Calculated properties

Calculations on SiH3N(C(CH3)(NCH3))(CH3) adsorbed on Ni/Si-terminated NiSi(010) (axes b < a < c) with rev-vdW-DF2 (remark: this method missed its lab check on binding energies) yield a free energy of adsorption with harmonic vibrational contributions at 200 °C and 10 Pa of -0.51 eV, a free energy of adsorption with harmonic vibrational contributions at 300 °C and 10 Pa of -0.17 eV and a free energy of adsorption with harmonic vibrational contributions at 400 °C and 10 Pa of 0.16 eV.

Calculations on CH₃CH₂CH₃ on the Si-terminated (111) surface of C54-phase TiSi₂ with optB88-vdW//rev-vdW-DF2 (remark: the same calculation in rev-vdW-DF2 missed its lab check on binding energies) yield a free energy of adsorption with harmonic vibrational contributions at 200 °C and 10 Pa of 0.69 eV, a free energy of adsorption with harmonic vibrational contributions at 300 °C and 10 Pa of 0.90 eV and a free energy of adsorption with harmonic vibrational contributions at 400 °C and 10 Pa of 1.11 eV.

Calculations on EtCpH on Ni(111) (EtCpH: 1-ethylcyclopentadiene) with r2SCAN+rVV10//rev-vdW-DF2 (remark: the same calculation in rev-vdW-DF2 missed its lab check on binding energies) yield a free energy of adsorption with harmonic vibrational contributions at 200 °C and 10 Pa of -0.60 eV, a free energy of adsorption with harmonic vibrational contributions at 300 °C and 10 Pa of -0.31 eV and a free energy of adsorption with harmonic vibrational contributions at 400 °C and 10 Pa of -0.02 eV.

With optB88-vdW//rev-vdW-DF2, we obtain for the cyclo[C(CHCH₂)CHCHCHCHCH] surface species on ruthenium (0001) (remark: the same calculation in rev-vdW-DF2 missed its lab check on binding energies) a free energy of adsorption with harmonic vibrational contributions at 200 °C and 10 Pa of -1.95 eV, a free energy of adsorption with harmonic vibrational contributions at 300 °C and 10 Pa of -1.63 eV and a free energy of adsorption with harmonic vibrational contributions at 400 °C and 10 Pa of -1.32 eV.

With r2SCAN+rVV10//rev-vdW-DF2, we obtain for the Si₂Cl₆ adsorbate on the Si/Ti-terminated Ti₅Si₃(0001) facet (remark: the same calculation in rev-vdW-DF2 missed its lab check on binding energies; run without spin, with rev-vdW-DF2's change with spin added; the program warned about an electronic state; some starts fell apart, so it may be short-lived) a free energy of adsorption with harmonic vibrational contributions at 200 °C and 10 Pa of 0.19 eV, a free energy of adsorption with harmonic vibrational contributions at 300 °C and 10 Pa of 0.46 eV and a free energy of adsorption with harmonic vibrational contributions at 400 °C and 10 Pa of 0.72 eV.

With r2SCAN+rVV10//rev-vdW-DF2, we obtain for BH2F adsorbed on Mo(110) (remark: the same calculation in rev-vdW-DF2 missed its lab check on binding energies) a free energy of adsorption with harmonic vibrational contributions at 200 °C and 10 Pa of -1.07 eV, a free energy of adsorption with harmonic vibrational contributions at 300 °C and 10 Pa of -0.81 eV and a free energy of adsorption with harmonic vibrational contributions at 400 °C and 10 Pa of -0.56 eV.

With rev-vdW-DF2, we obtain for HF* on Si-terminated t-MoSi₂(112) (remark: this method missed its lab check on binding energies) a free energy of adsorption with harmonic vibrational contributions at 200 °C and 10 Pa of 0.67 eV, a free energy of adsorption with harmonic vibrational contributions at 300 °C and 10 Pa of 0.85 eV and a free energy of adsorption with harmonic vibrational contributions at 400 °C and 10 Pa of 1.04 eV.

With rev-vdW-DF2, we obtain for CH₃CN on the (111) surface of iridium (remark: this method missed its lab check on binding energies) a free energy of adsorption with harmonic vibrational contributions at 200 °C and 10 Pa of -0.07 eV, a free energy of adsorption with harmonic vibrational contributions at 300 °C and 10 Pa of 0.19 eV and a free energy of adsorption with harmonic vibrational contributions at 400 °C and 10 Pa of 0.44 eV.

Calculations on Cl adatom on Al/Ir-terminated IrAl(110) with RPBE//rev-vdW-DF2 (remark: the same calculation in rev-vdW-DF2 missed its lab check on binding energies) yield a free energy of adsorption with harmonic vibrational contributions at 200 °C and 10 Pa of -1.81 eV, a free energy of adsorption with harmonic vibrational contributions at 300 °C and 10 Pa of -1.61 eV and a free energy of adsorption with harmonic vibrational contributions at 400 °C and 10 Pa of -1.41 eV.

With rev-vdW-DF2, we obtain for AlCl₃ on the (110) surface of tungsten (remark: this method missed its lab check on binding energies; some starts fell apart, so it may be short-lived) a free energy of adsorption with harmonic vibrational contributions at 200 °C and 10 Pa of -1.21 eV, a free energy of adsorption with harmonic vibrational contributions at 300 °C and 10 Pa of -0.97 eV and a free energy of adsorption with harmonic vibrational contributions at 400 °C and 10 Pa of -0.73 eV.

With rev-vdW-DF2, we obtain for SiF₂ on CsCl-structured RuSi(110), mixed Ru/Si termination (remark: this method missed its lab check on binding energies) a free energy of adsorption with harmonic vibrational contributions at 200 °C and 10 Pa of -1.04 eV, a free energy of adsorption with harmonic vibrational contributions at 300 °C and 10 Pa of -0.79 eV and a free energy of adsorption with harmonic vibrational contributions at 400 °C and 10 Pa of -0.54 eV.

With r2SCAN+rVV10//rev-vdW-DF2, we obtain for Al(CH3CH(CH2)CH3)2(CH3CH(CH3)O) adsorbed on Al-terminated γ-TiAl(110) (remark: the same calculation in rev-vdW-DF2 missed its lab check on binding energies; some starts fell apart, so it may be short-lived; the slab's lower magnetic state isn't used) a free energy of adsorption with harmonic vibrational contributions at 200 °C and 10 Pa of -0.70 eV, a free energy of adsorption with harmonic vibrational contributions at 300 °C and 10 Pa of -0.38 eV and a free energy of adsorption with harmonic vibrational contributions at 400 °C and 10 Pa of -0.06 eV.

With optB88-vdW//rev-vdW-DF2, we obtain for SiH₄ on Si-terminated MnP-type RhSi(011), axes b < a < c (remark: the same calculation in rev-vdW-DF2 missed its lab check on binding energies) a free energy of adsorption with harmonic vibrational contributions at 200 °C and 10 Pa of 0.70 eV, a free energy of adsorption with harmonic vibrational contributions at 300 °C and 10 Pa of 0.92 eV and a free energy of adsorption with harmonic vibrational contributions at 400 °C and 10 Pa of 1.13 eV.

With rev-vdW-DF2, we obtain for SiF3N(CH3)2 adsorbed on Si-terminated TaSi2(10-12) (remark: this method missed its lab check on binding energies) a free energy of adsorption with harmonic vibrational contributions at 200 °C and 10 Pa of 0.76 eV, a free energy of adsorption with harmonic vibrational contributions at 300 °C and 10 Pa of 1.02 eV and a free energy of adsorption with harmonic vibrational contributions at 400 °C and 10 Pa of 1.28 eV.

With rev-vdW-DF2, we obtain for the CH₂CCHCCH adsorbate on the Al/Co-terminated CoAl(110) facet (remark: this method missed its lab check on binding energies) a free energy of adsorption with harmonic vibrational contributions at 200 °C and 10 Pa of -2.89 eV, a free energy of adsorption with harmonic vibrational contributions at 300 °C and 10 Pa of -2.58 eV and a free energy of adsorption with harmonic vibrational contributions at 400 °C and 10 Pa of -2.26 eV.

Calculations on Al(CH3)2Cp adsorbed on Al-terminated RuAl(100) with rev-vdW-DF2 (remark: this method missed its lab check on binding energies) yield a free energy of adsorption with harmonic vibrational contributions at 200 °C and 10 Pa of -0.13 eV, a free energy of adsorption with harmonic vibrational contributions at 300 °C and 10 Pa of 0.19 eV and a free energy of adsorption with harmonic vibrational contributions at 400 °C and 10 Pa of 0.50 eV.

Calculations on the CH₃NH₂ adsorbate on the Al/Sc-terminated Al₃Sc(111) facet with r2SCAN+rVV10//rev-vdW-DF2 (remark: the same calculation in rev-vdW-DF2 missed its lab check on binding energies) yield a free energy of adsorption with harmonic vibrational contributions at 200 °C and 10 Pa of -0.02 eV, a free energy of adsorption with harmonic vibrational contributions at 300 °C and 10 Pa of 0.21 eV and a free energy of adsorption with harmonic vibrational contributions at 400 °C and 10 Pa of 0.44 eV.

With r2SCAN+rVV10//rev-vdW-DF2, we obtain for SiCl₂I₂* on Si-terminated t-WSi₂(112) (remark: the same calculation in rev-vdW-DF2 missed its lab check on binding energies; an adsorbate has partly split) a free energy of adsorption with harmonic vibrational contributions at 200 °C and 10 Pa of -0.37 eV, a free energy of adsorption with harmonic vibrational contributions at 300 °C and 10 Pa of -0.12 eV and a free energy of adsorption with harmonic vibrational contributions at 400 °C and 10 Pa of 0.12 eV.

Calculations on Al(CH3)2Cp adsorbed on Al/Ni-terminated NiAl(110) with rev-vdW-DF2 (remark: this method missed its lab check on binding energies) yield a free energy of adsorption with harmonic vibrational contributions at 200 °C and 10 Pa of 0.20 eV, a free energy of adsorption with harmonic vibrational contributions at 300 °C and 10 Pa of 0.50 eV and a free energy of adsorption with harmonic vibrational contributions at 400 °C and 10 Pa of 0.81 eV.

Calculations on Al(N(CH₃)₂)3/Al₃Ti(110) (Al-terminated) with r2SCAN+rVV10//rev-vdW-DF2 (remark: the same calculation in rev-vdW-DF2 missed its lab check on binding energies) yield a free energy of adsorption with harmonic vibrational contributions at 200 °C and 10 Pa of -1.28 eV, a free energy of adsorption with harmonic vibrational contributions at 300 °C and 10 Pa of -0.96 eV and a free energy of adsorption with harmonic vibrational contributions at 400 °C and 10 Pa of -0.65 eV.

Calculations on CH₃NC(CH₃)NCH₂ on the (0001) surface of cobalt with optB88-vdW//rev-vdW-DF2 (remark: the same calculation in rev-vdW-DF2 missed its lab check on binding energies) yield a free energy of adsorption with harmonic vibrational contributions at 200 °C and 10 Pa of -1.06 eV, a free energy of adsorption with harmonic vibrational contributions at 300 °C and 10 Pa of -0.77 eV and a free energy of adsorption with harmonic vibrational contributions at 400 °C and 10 Pa of -0.48 eV.

Calculations on CH2CCCCH2 adsorbed on Sc/Si-terminated ScSi(010) (axes c < a < b) with RPBE//rev-vdW-DF2 (remark: the same calculation in rev-vdW-DF2 missed its lab check on binding energies) yield a free energy of adsorption with harmonic vibrational contributions at 200 °C and 10 Pa of -0.86 eV, a free energy of adsorption with harmonic vibrational contributions at 300 °C and 10 Pa of -0.58 eV and a free energy of adsorption with harmonic vibrational contributions at 400 °C and 10 Pa of -0.30 eV.

With r2SCAN+rVV10//rev-vdW-DF2, we obtain for CH₃Br(ads) on Mo₃Si(110) with Si termination (remark: the same calculation in rev-vdW-DF2 missed its lab check on binding energies) a free energy of adsorption with harmonic vibrational contributions at 200 °C and 10 Pa of 0.48 eV, a free energy of adsorption with harmonic vibrational contributions at 300 °C and 10 Pa of 0.70 eV and a free energy of adsorption with harmonic vibrational contributions at 400 °C and 10 Pa of 0.92 eV.

With r2SCAN+rVV10//rev-vdW-DF2, we obtain for Cu(dmap)2 adsorbed on Cu(111) (dmap: 1-dimethylamino-2-propoxide) (remark: the same calculation in rev-vdW-DF2 missed its lab check on binding energies) a free energy of adsorption with harmonic vibrational contributions at 200 °C and 10 Pa of -1.25 eV, a free energy of adsorption with harmonic vibrational contributions at 300 °C and 10 Pa of -0.97 eV and a free energy of adsorption with harmonic vibrational contributions at 400 °C and 10 Pa of -0.68 eV.

Calculations on Rh(hfac)(CO)2 adsorbed on Rh(211) (hfac: hexafluoroacetylacetonate) with r2SCAN+rVV10//rev-vdW-DF2 (remark: the same calculation in rev-vdW-DF2 missed its lab check on binding energies; the slab's lower magnetic state isn't used) yield a free energy of adsorption with harmonic vibrational contributions at 200 °C and 10 Pa of -3.33 eV, a free energy of adsorption with harmonic vibrational contributions at 300 °C and 10 Pa of -3.04 eV and a free energy of adsorption with harmonic vibrational contributions at 400 °C and 10 Pa of -2.76 eV.

Calculations on I2 adsorbed on Si-terminated IrSi(011) (axes b < a < c) with rev-vdW-DF2 (remark: this method missed its lab check on binding energies; some starts fell apart, so it may be short-lived) yield a free energy of adsorption with harmonic vibrational contributions at 200 °C and 10 Pa of 0.03 eV, a free energy of adsorption with harmonic vibrational contributions at 300 °C and 10 Pa of 0.26 eV and a free energy of adsorption with harmonic vibrational contributions at 400 °C and 10 Pa of 0.49 eV.

With r2SCAN+rVV10//rev-vdW-DF2, we obtain for the CH₃NHCHCH₂ adsorbate on the Co/Si-terminated CoSi(100) facet (remark: the same calculation in rev-vdW-DF2 missed its lab check on binding energies; the slab's lower magnetic state isn't used) a free energy of adsorption with harmonic vibrational contributions at 200 °C and 10 Pa of -0.58 eV, a free energy of adsorption with harmonic vibrational contributions at 300 °C and 10 Pa of -0.29 eV and a free energy of adsorption with harmonic vibrational contributions at 400 °C and 10 Pa of -0.01 eV.

With optB88-vdW//rev-vdW-DF2, we obtain for the SiF₂ adsorbate on the Co/Si-terminated CoSi₂(110) facet (remark: the same calculation in rev-vdW-DF2 missed its lab check on binding energies) a free energy of adsorption with harmonic vibrational contributions at 200 °C and 10 Pa of -0.61 eV, a free energy of adsorption with harmonic vibrational contributions at 300 °C and 10 Pa of -0.36 eV and a free energy of adsorption with harmonic vibrational contributions at 400 °C and 10 Pa of -0.12 eV.

Calculations on the HfCl₃ adsorbate on the Hf/N-terminated HfN(100) facet with optB88-vdW//rev-vdW-DF2 (remark: the same calculation in rev-vdW-DF2 missed its lab check on binding energies) yield a free energy of adsorption with harmonic vibrational contributions at 200 °C and 10 Pa of -2.72 eV, a free energy of adsorption with harmonic vibrational contributions at 300 °C and 10 Pa of -2.43 eV and a free energy of adsorption with harmonic vibrational contributions at 400 °C and 10 Pa of -2.14 eV.

With r2SCAN+rVV10//rev-vdW-DF2, we obtain for C6H6 adsorbed on N/Ti-terminated TiN(100) (remark: the same calculation in rev-vdW-DF2 missed its lab check on binding energies) a free energy of adsorption with harmonic vibrational contributions at 200 °C and 10 Pa of 0.34 eV, a free energy of adsorption with harmonic vibrational contributions at 300 °C and 10 Pa of 0.56 eV and a free energy of adsorption with harmonic vibrational contributions at 400 °C and 10 Pa of 0.78 eV.

Calculations on C2H4 adsorbed on Si-terminated Mo5Si3(110) with r2SCAN+rVV10//rev-vdW-DF2 (remark: the same calculation in rev-vdW-DF2 missed its lab check on binding energies) yield a free energy of adsorption with harmonic vibrational contributions at 200 °C and 10 Pa of -0.37 eV, a free energy of adsorption with harmonic vibrational contributions at 300 °C and 10 Pa of -0.12 eV and a free energy of adsorption with harmonic vibrational contributions at 400 °C and 10 Pa of 0.12 eV.

Calculations on SiF₃CH₃(ads) on NbSi₂(10-12) with Si termination with rev-vdW-DF2 (remark: this method missed its lab check on binding energies) yield a free energy of adsorption with harmonic vibrational contributions at 200 °C and 10 Pa of 0.82 eV, a free energy of adsorption with harmonic vibrational contributions at 300 °C and 10 Pa of 1.04 eV and a free energy of adsorption with harmonic vibrational contributions at 400 °C and 10 Pa of 1.26 eV.